Computed values

At the DFT (r2SCAN) level, Ba2Sr3Al5Ge (P-6m2) shows an absorptive part of the interband relative permittivity at 3 eV of 14 and an absorptive part of the interband relative permittivity at 5 eV of 4.2. According to DFT (r2SCAN), Ca5AgAu2 (I4/mcm) has an absorptive part of the interband relative permittivity at 3 eV of 1.8 and an absorptive part of the interband relative permittivity at 5 eV of 3.6. At the DFT (r2SCAN) level, ScMgIr$_{2}$ (P4/mmm, #123) shows an absorptive part of the interband relative permittivity at 0.5 eV of 27, an absorptive part of the interband relative permittivity at 0.75 eV of 16, an absorptive part of the interband relative permittivity at 1 eV of 16, an absorptive part of the interband relative permittivity at 1.25 eV of 11, an absorptive part of the interband relative permittivity at 1.5 eV of 11 and an absorptive part of the interband relative permittivity at 2 eV of 20. At the DFT (r2SCAN) level, La$_{3}$Mg$_{4}$Cu$_{4}$ (Immm, #71) shows an absorptive part of the interband relative permittivity at 0.5 eV of 91, an absorptive part of the interband relative permittivity at 0.75 eV of 58, an absorptive part of the interband relative permittivity at 1 eV of 42, an absorptive part of the interband relative permittivity at 1.25 eV of 33, an absorptive part of the interband relative permittivity at 1.5 eV of 24 and an absorptive part of the interband relative permittivity at 2 eV of 17. According to DFT (r2SCAN), NbNi2B2 (I4/mmm) has an absorptive part of the interband relative permittivity at 3 eV of 12 and an absorptive part of the interband relative permittivity at 5 eV of 9.6. According to DFT (r2SCAN), Pd5Cu3 (Cmmm) has an absorptive part of the interband relative permittivity at 3 eV of 9.6 and an absorptive part of the interband relative permittivity at 5 eV of 6.3. According to DFT (r2SCAN), YHgIn$_{2}$ (P4/mmm, #123) has an absorptive part of the interband relative permittivity at 0.5 eV of 21, an absorptive part of the interband relative permittivity at 0.75 eV of 45, an absorptive part of the interband relative permittivity at 1 eV of 61, an absorptive part of the interband relative permittivity at 1.25 eV of 67, an absorptive part of the interband relative permittivity at 1.5 eV of 45 and an absorptive part of the interband relative permittivity at 2 eV of 23. According to DFT (r2SCAN), Zr$_{5}$PtZn$_{4}$ (P4/mmm, #123) has an absorptive part of the interband relative permittivity at 3 eV of 12 and an absorptive part of the interband relative permittivity at 5 eV of 9.2. According to DFT (r2SCAN), Ca$_{2}$Pd$_{4}$GaSn$_{3}$ (P$\bar{4}$m2, #115) has an absorptive part of the interband relative permittivity at 3 eV of 4.3 and an absorptive part of the interband relative permittivity at 5 eV of 6.3. According to DFT (r2SCAN), CrFe$_{4}$Co (P4/mmm, #123) has an absorptive part of the interband relative permittivity at 0.5 eV of 61, an absorptive part of the interband relative permittivity at 0.75 eV of 52, an absorptive part of the interband relative permittivity at 1 eV of 43, an absorptive part of the interband relative permittivity at 1.25 eV of 32, an absorptive part of the interband relative permittivity at 1.5 eV of 27 and an absorptive part of the interband relative permittivity at 2 eV of 25. According to DFT (r2SCAN), Ca3Cu2Sn4 (C2/m) has an absorptive part of the interband relative permittivity at 0.5 eV of 23, an absorptive part of the interband relative permittivity at 0.75 eV of 15, an absorptive part of the interband relative permittivity at 1 eV of 12, an absorptive part of the interband relative permittivity at 1.25 eV of 15, an absorptive part of the interband relative permittivity at 1.5 eV of 17 and an absorptive part of the interband relative permittivity at 2 eV of 19. At the DFT (r2SCAN) level, ZrPd$_{2}$Zn$_{2}$ (C2/m, #12) shows an absorptive part of the interband relative permittivity at 3 eV of 12 and an absorptive part of the interband relative permittivity at 5 eV of 9.2. According to DFT (r2SCAN), LaZnAl (Ima2, #46) has an absorptive part of the interband relative permittivity at 3 eV of 13 and an absorptive part of the interband relative permittivity at 5 eV of 7.2. At the DFT (r2SCAN) level, ZrSiSe (P4/nmm) shows an absorptive part of the interband relative permittivity at 0.5 eV of 67, an absorptive part of the interband relative permittivity at 0.75 eV of 29, an absorptive part of the interband relative permittivity at 1 eV of 17, an absorptive part of the interband relative permittivity at 1.25 eV of 9.9, an absorptive part of the interband relative permittivity at 1.5 eV of 8.8 and an absorptive part of the interband relative permittivity at 2 eV of 11. At the DFT (r2SCAN) level, MgWRu$_{2}$ (Fm$\bar{3}$m, #225) shows an absorptive part of the interband relative permittivity at 3 eV of 41 and an absorptive part of the interband relative permittivity at 5 eV of 10. According to DFT (r2SCAN), ThNbC$_{2}$ (Pnma, #62) has an absorptive part of the interband relative permittivity at 3 eV of 11 and an absorptive part of the interband relative permittivity at 5 eV of 10. According to DFT (r2SCAN), SnNb$_{3}$Se$_{6}$ (P6$_{3}$22, #182) has an absorptive part of the interband relative permittivity at 3 eV of 13 and an absorptive part of the interband relative permittivity at 5 eV of 11. According to DFT (r2SCAN), CaPdIn (P-62m) has an absorptive part of the interband relative permittivity at 3 eV of 8.9 and an absorptive part of the interband relative permittivity at 5 eV of 3.8. According to r2SCAN+rVV10, SrAg$_{3}$Bi$_{2}$ (C2/m, #12) has an absorptive part of the interband relative permittivity at 0.5 eV of 27, an absorptive part of the interband relative permittivity at 0.75 eV of 21, an absorptive part of the interband relative permittivity at 1 eV of 17, an absorptive part of the interband relative permittivity at 1.25 eV of 16, an absorptive part of the interband relative permittivity at 1.5 eV of 18 and an absorptive part of the interband relative permittivity at 2 eV of 21. At the DFT (r2SCAN) level, LuPdZn (P$\bar{6}$2m, #189) shows an absorptive part of the interband relative permittivity at 3 eV of 9.2 and an absorptive part of the interband relative permittivity at 5 eV of 5.2. At the DFT (r2SCAN) level, Ni5InGa2 (I4/mmm) shows an absorptive part of the interband relative permittivity at 3 eV of 7.8 and an absorptive part of the interband relative permittivity at 5 eV of 12. According to DFT (r2SCAN), HfZrCTe (P-3m1) has an absorptive part of the interband relative permittivity at 0.5 eV of 42, an absorptive part of the interband relative permittivity at 0.75 eV of 36, an absorptive part of the interband relative permittivity at 1 eV of 29, an absorptive part of the interband relative permittivity at 1.25 eV of 25, an absorptive part of the interband relative permittivity at 1.5 eV of 21 and an absorptive part of the interband relative permittivity at 2 eV of 13. At the r2SCAN+rVV10 level, AgSe (Cmcm, #63) shows an absorptive part of the interband relative permittivity at 3 eV of 4.0 and an absorptive part of the interband relative permittivity at 5 eV of 6.4. At the DFT (r2SCAN) level, La$_{2}$Pd$_{5}$Ga$_{5}$ (Pmmm, #47) shows an absorptive part of the interband relative permittivity at 3 eV of 9.0 and an absorptive part of the interband relative permittivity at 5 eV of 8.2. According to DFT (r2SCAN), ScZr$_{2}$Ni$_{9}$ (P4/mmm, #123) has an absorptive part of the interband relative permittivity at 0.5 eV of 4.0, an absorptive part of the interband relative permittivity at 0.75 eV of 3.9, an absorptive part of the interband relative permittivity at 1 eV of 11, an absorptive part of the interband relative permittivity at 1.25 eV of 19, an absorptive part of the interband relative permittivity at 1.5 eV of 43 and an absorptive part of the interband relative permittivity at 2 eV of 46. According to DFT (r2SCAN), Y2Ru3Rh (R-3m) has an absorptive part of the interband relative permittivity at 3 eV of 14 and an absorptive part of the interband relative permittivity at 5 eV of 7.8. At the DFT (r2SCAN) level, LaScRuGe$_{2}$ (I$\bar{4}$m2, #119) shows an absorptive part of the interband relative permittivity at 0.5 eV of 22, an absorptive part of the interband relative permittivity at 0.75 eV of 19, an absorptive part of the interband relative permittivity at 1 eV of 23, an absorptive part of the interband relative permittivity at 1.25 eV of 21, an absorptive part of the interband relative permittivity at 1.5 eV of 17 and an absorptive part of the interband relative permittivity at 2 eV of 20. At the DFT (r2SCAN) level, CaMgAg$_{4}$ (F$\bar{4}$3m, #216) shows an absorptive part of the interband relative permittivity at 3 eV of 5.1 and an absorptive part of the interband relative permittivity at 5 eV of 2.3. At the DFT (r2SCAN) level, Y2Pd6Sb3 (P-62m) shows an absorptive part of the interband relative permittivity at 3 eV of 10 and an absorptive part of the interband relative permittivity at 5 eV of 5.2. According to DFT (r2SCAN), Y2Mg2Zn15 (R-3m) has an absorptive part of the interband relative permittivity at 3 eV of 18 and an absorptive part of the interband relative permittivity at 5 eV of 4.9. According to DFT (r2SCAN), Co2NiSi2 (Pmma) has an absorptive part of the interband relative permittivity at 3 eV of 9.9 and an absorptive part of the interband relative permittivity at 5 eV of 9.3. At the r2SCAN+rVV10 level, Ba$_{2}$CuAuN (P4/mmm, #123) shows an absorptive part of the interband relative permittivity at 3 eV of 5.4 and an absorptive part of the interband relative permittivity at 5 eV of 5.4.